Computed values

Calculations on BaAg2GeSe3S (P1) with r2SCAN+rVV10 yield a cell volume per atom of 25.6 Å³/atom.
Calculations on electrons in C16H16N2O10Zn (P1) with HSE06+SOC yield a maximum S²σ/τ at 300 K of 4.8 ×10¹⁰ W/(m K² s), a maximum S²σ/τ at 600 K of 6.2 ×10¹⁰ W/(m K² s) and a maximum S²σ/τ at 900 K of 5.5 ×10¹⁰ W/(m K² s).
With r2SCAN+U and HSE06, we obtain for ZnNiP2O7 (P2_1/c) a vibrational frequency with the highest IR intensity of 1047 cm⁻¹, an integrated molar absorption coefficient of the strongest IR band of 1720 km/mol, an IR intensity summed over all modes of 8085 km/mol and a highest polar longitudinal optical phonon frequency of 1244 cm⁻¹.
Calculations on negative charge carriers (e⁻) in tetragonal lanthanum oxide fluoride with HSE06+SOC yield a Seebeck coefficient at 900 K and a carrier concentration of 1e+18 cm⁻³ of -865 uV/K, a Seebeck coefficient at 900 K and a carrier concentration of 1e+19 cm⁻³ of -667 uV/K, a Seebeck coefficient at 900 K and a carrier concentration of 1e+20 cm⁻³ of -469 uV/K and a Seebeck coefficient at 900 K and a carrier concentration of 1e+21 cm⁻³ of -270 uV/K.
With HSE06+SOC, we obtain for negative charge carriers (e⁻) in thenardite-type silver(I) sulfate a Seebeck coefficient at 300 K and a carrier concentration of 1e+18 cm⁻³ of -399 uV/K, a Seebeck coefficient at 300 K and a carrier concentration of 1e+19 cm⁻³ of -209 uV/K and a Seebeck coefficient at 300 K and a carrier concentration of 1e+20 cm⁻³ of -66 uV/K.
Calculations on scandium orthoniobate (C2/c) with HSE06 yield a high-frequency dielectric constant of 4.77, a real part of the refractive index of 2.18, a birefringence magnitude of 0.143, a sub-bandgap reflectance of 0.138 and an electronic polarizability of 8.75 Å³ per formula unit.
With r²SCAN, we obtain for AgGe2As3 (Cc) (at 600 K) (remark: metallic, and in good metals electrons carry most of the heat; the lattice part leaves out scattering by electrons, so may be too high) a lattice thermal conductivity along the a axis within a single 100 nm grain of 1.3 W/mK, a κL along b in a single 100 nm grain of 1.1 W/mK and a κL ∥ c (within one 100 nm grain) of 1.3 W/mK.
Measurements on GaSb (F-43m) find a piezoelectric coefficient d14 of 2.9 pC/N. Calculations on zinc blende gallium(III) antimonide with r2SCAN+rVV10 and r2SCAN (remark: signs depend on the cell's orientation) yield a piezoelectric coefficient d14 of -5.1 pC/N.
With r²SCAN, we obtain for MoPt (Pmma) a Drude plasma energy of 5.2 eV, a Fermi velocity vF (rms) of 0.49 ×10⁶ m/s, a density of states at the Fermi level for both spins of 0.67 per eV per atom, a λ of 0.39, a transport e-ph coupling strength (λtr) of 0.44 and a phonon energy ħω where cumulative λtr(ω) reaches λtr/2 of 22 meV.
With HSE06+SOC, we obtain for p-type carriers in Cd2UO5 (C2/c) a Seebeck coefficient at 300 K and a carrier concentration of 1e+18 cm⁻³ of 691 uV/K, a Seebeck coefficient at 300 K and a carrier concentration of 1e+19 cm⁻³ of 493 uV/K, a Seebeck coefficient at 300 K and a carrier concentration of 1e+20 cm⁻³ of 296 uV/K and a Seebeck coefficient at 300 K and a carrier concentration of 1e+21 cm⁻³ of 104 uV/K.
With r²SCAN, we obtain for α-CdSO4 (Pmn21) a √⟨u_a²⟩ of Cd at 298 K of 0.097 Å, an rms displacement u_rms of Cd along [010] at T = 298 K of 0.126 Å, a √⟨u_c²⟩ of Cd at 298 K of 0.121 Å, a √⟨u_a²⟩ of S at 298 K of 0.089 Å, an rms displacement u_rms of S along [010] at T = 298 K of 0.090 Å and a √⟨u_c²⟩ of S at 298 K of 0.095 Å.
Calculations on GeNb2O6 (R3m) (at 300 K) with r²SCAN yield a 50% thermal conductivity accumulation frequency of 44 cm⁻¹ and a 90% thermal conductivity accumulation frequency of 158 cm⁻¹.
With HSE06+SOC, we obtain for electrons in Ca2HfO4 (Pbam) a Seebeck coefficient at 600 K and a carrier concentration of 1e+18 cm⁻³ of -542 uV/K, a Seebeck coefficient at 600 K and a carrier concentration of 1e+19 cm⁻³ of -346 uV/K, a Seebeck coefficient at 600 K and a carrier concentration of 1e+20 cm⁻³ of -164 uV/K and a Seebeck coefficient at 600 K and a carrier concentration of 1e+21 cm⁻³ of -53 uV/K.
With r²SCAN, we obtain for potassium hexafluorotitanate(IV) (P6_3mc) (remark: signs depend on the cell's orientation) an ionic contribution to the clamped EO tensor element r13 of -0.56 pm/V, an ionic contribution to the clamped EO tensor element r51 of 0.29 pm/V and an ionic contribution to the clamped EO tensor element r33 of -0.17 pm/V.
With r2SCAN+SOC, we obtain for holes in Ca2AlTaO6 (P21/c) a Seebeck coefficient at 600 K and a carrier concentration of 1e+18 cm⁻³ of 861 uV/K, a Seebeck coefficient at 600 K and a carrier concentration of 1e+19 cm⁻³ of 663 uV/K, a Seebeck coefficient at 600 K and a carrier concentration of 1e+20 cm⁻³ of 464 uV/K and a Seebeck coefficient at 600 K and a carrier concentration of 1e+21 cm⁻³ of 268 uV/K.
Calculations on negative charge carriers (e⁻) in CdSiAsP (I2_12_12_1) with HSE06+SOC yield a largest ratio of power factor to scattering time at 300 K with a thermopower of at least 100 μV/K in magnitude of 5.3 ×10¹⁰ W/(m K² s) and a largest ratio of power factor to scattering time at 600 K with a thermopower of at least 100 μV/K in magnitude of 21 ×10¹⁰ W/(m K² s).